Computed values

We ran SevenNet-0 (machine-learned potential) on Ta4CN (space group P31m) and found that its lowest optical phonon at the zone centre (negative if imaginary) is 61.84 cm⁻¹. We ran WC on SnO (space group Pmn21) (remark: doubtful: it includes the strain energy of another functional's geometry) and found that its energy relative to the P4/nmm structure is 92.32 meV/atom.